Simulation summary

We ran r²SCAN on SrPtSi (P2_13) and found that its average vacancy-set energy is 2.32 eV.
We ran r²SCAN on Hf2TlN (P6_3/mmc) and found that its V/N is 17.0 A^3/atom.
We ran r2SCAN+rVV10 on Sc4SiTe3 (P2/c) and found that its particle elongation (Gibbs–Wulff construction) is 1.05, its flatness of the minimum-surface-energy crystal shape is 1.044, its surface area fraction of the dominant form on the equilibrium crystal shape is 51 %, its Wulff-averaged surface energy is 0.72 J/m2, its energy of formation of a 5 nm nanocrystal is -1.101 eV per atom and its particle sphericity from the Wulff construction is 0.85.
When K3TaTe2Se2 (Fmm2) is calculated with r2SCAN+rVV10, the V/N is 35.1 A^3/atom.
We ran r2SCAN+rVV10 on YAg4Cd8 (I4/mmm) and found that its total magnetic moment per atom is 0.00 μB/atom.
We ran r2SCAN+rVV10 on the (011) surface of realgar (As4S4) (P21/c) and found that its surface energy σ is 0.19 J/m2.
When Sr2CaAlO4F (Ima2) is calculated with r²SCAN, the density is 4.48 g/cm3, the energy above the convex hull of competing phases is 12 meV per atom and the crystal binding energy relative to isolated atoms is 5.76 eV per atom.
When ScZr4N (C2/c) is calculated with r²SCAN, the V/N is 20.3 A^3/atom.